Computed values

amorphous SiO2 with 4.1 OH per nm², C atom (in a molecule with no bond to the surface; bonded to H, 2 C and Ru; C-C 1.43 to 1.52 Å, C-Ru 2.18 Å; one of 4 alike) of intact adsorbed (benzene)(1,3-cyclohexadiene)ruthenium, coverage 0.69 per nm² by PBEsol ΔSCF on r²SCAN+rVV10 geometries (remark: not checked against measurements; one small patch, and a learned potential made the glass; the surface is metastable, as it has a lower form) → core-level C 1s binding-energy shift (relative to C bonded to H, 2 C and Ru in gaseous Ru(C6H6)(chd), 1.43, 1.52 and 2.16 Å from its heavy neighbours) 0.11 eV